Computed values

Q: What does DFT-PBEsol give for ZrCu4Zn (space group F-43m, no. 216)?
A: The ν_VRH is 0.310, the speed of sound (longitudinal, polycrystalline) is 5.310 km s⁻¹, the transverse wave speed c_T in a polycrystalline solid is 2.788 km s⁻¹ and the Debye temperature (elastic) is 391.4 K.

Q: What does DFT (r2SCAN) give for Ti7Ni (space group Im-3m, no. 229)?
A: The ν_VRH is 0.377, the speed of sound (longitudinal, polycrystalline) is 5.666 km s⁻¹, the transverse wave speed c_T in a polycrystalline solid is 2.518 km s⁻¹ and the Debye temperature (elastic) is 335.5 K.

Task: estimate the optB86b-vdW result for ScIr2Ga (space group Fm-3m).
Answer: ν_VRH 0.296, speed of sound (longitudinal, polycrystalline) 4.938 km s⁻¹, transverse wave speed c_T in a polycrystalline solid 2.655 km s⁻¹ and Debye temperature (elastic) 357.4 K

Task: estimate the hybrid DFT (HSE06) result for Ca2MgCo2 (space group Immm, no. 71) (remark: doubtful).
Answer: ν_VRH 0.374, speed of sound (longitudinal, polycrystalline) 3.870 km s⁻¹, transverse wave speed c_T in a polycrystalline solid 1.737 km s⁻¹ and Debye temperature (elastic) 201.6 K

Task: estimate the DFT-PBEsol result for Ti3ZrO (space group Pm-3m).
Answer: ν_VRH 0.299, speed of sound (longitudinal, polycrystalline) 6.554 km s⁻¹, transverse wave speed c_T in a polycrystalline solid 3.509 km s⁻¹ and Debye temperature (elastic) 475.6 K

Task: estimate the hybrid DFT (HSE06) result for NaBaZnSb (space group F-43m, no. 216).
Answer: ν_VRH 0.298, speed of sound (longitudinal, polycrystalline) 3.002 km s⁻¹, transverse wave speed c_T in a polycrystalline solid 1.611 km s⁻¹ and Debye temperature (elastic) 169.1 K

Task: estimate the DFT (r2SCAN) result for WCo2 (space group C2/m, no. 12).
Answer: ν_VRH 0.307, speed of sound (longitudinal, polycrystalline) 5.846 km s⁻¹, transverse wave speed c_T in a polycrystalline solid 3.085 km s⁻¹ and Debye temperature (elastic) 450.1 K

Task: estimate the DFT-PBEsol result for B2 IrAl (space group Pm-3m, no. 221).
Answer: ν_VRH 0.321, speed of sound (longitudinal, polycrystalline) 5.293 km s⁻¹, transverse wave speed c_T in a polycrystalline solid 2.717 km s⁻¹ and Debye temperature (elastic) 381.8 K

Q: What does DFT (LDA) give for NbRuCoAl (space group Pmmm, no. 47)?
A: The ν_VRH is 0.345, the speed of sound (longitudinal, polycrystalline) is 6.272 km s⁻¹, the transverse wave speed c_T in a polycrystalline solid is 3.054 km s⁻¹ and the Debye temperature (elastic) is 431.1 K.

Task: estimate the DFT (r2SCAN) result for W2AuSe4 (space group Fd-3m).
Answer: ν_VRH 0.478, speed of sound (longitudinal, polycrystalline) 3.429 km s⁻¹, transverse wave speed c_T in a polycrystalline solid 0.703 km s⁻¹ and Debye temperature (elastic) 85.74 K

Q: What does DFT-PBEsol give for ZnTiF6 (zinc fluorotitanate) (space group Fm-3m, no. 225)?
A: The ν_VRH is 0.335, the speed of sound (longitudinal, polycrystalline) is 6.631 km s⁻¹, the transverse wave speed c_T in a polycrystalline solid is 3.304 km s⁻¹ and the Debye temperature (elastic) is 451.2 K.

Q: What does DFT-PBEsol give for Ge7Si (space group P-43m, no. 215)?
A: The ν_VRH is 0.221, the Vickers hardness H_V from an empirical formula is 7.438 GPa, the speed of sound (longitudinal, polycrystalline) is 5.282 km s⁻¹, the transverse wave speed c_T in a polycrystalline solid is 3.160 km s⁻¹ and the Debye temperature (elastic) is 368.4 K.

Q: What does hybrid DFT (HSE06) give for BaCuZn3 (space group Pm-3m, no. 221) (on the lattice of BaPtZn3)?
A: The ν_VRH is 0.252, the speed of sound (longitudinal, polycrystalline) is 3.328 km s⁻¹, the transverse wave speed c_T in a polycrystalline solid is 1.915 km s⁻¹ and the Debye temperature (elastic) is 220.1 K.

Q: What does DFT (r2SCAN) give for Y3TlC (space group Pm-3m, no. 221) (on the lattice of Sc3TlC)?
A: The ν_VRH is 0.258, the speed of sound (longitudinal, polycrystalline) is 6.207 km s⁻¹, the transverse wave speed c_T in a polycrystalline solid is 3.547 km s⁻¹ and the Debye temperature (elastic) is 441.6 K.

Q: What does DFT (r2SCAN) give for antiperovskite Cu4N (space group Pm-3m)?
A: The ν_VRH is 0.343, the speed of sound (longitudinal, polycrystalline) is 5.415 km s⁻¹, the transverse wave speed c_T in a polycrystalline solid is 2.645 km s⁻¹ and the Debye temperature (elastic) is 395.2 K.

Q: What does DFT (r2SCAN) give for AlSb (aluminium antimonide)?
A: The ν_VRH is 0.257, the Vickers hardness H_V from an empirical formula is 4.886 GPa, the speed of sound (longitudinal, polycrystalline) is 4.869 km s⁻¹, the transverse wave speed c_T in a polycrystalline solid is 2.783 km s⁻¹ and the Debye temperature (elastic) is 297.8 K.
In experiments on it, the Poisson's ratio is 0.33 (zincblende), the Knoop hardness is 3.87 GPa (sphalerite, 25 g load), the longitudinal speed of sound is 4.85 km/s (298 K), the transverse speed of sound is 2.84 km/s and the Debye temperature is 292 K.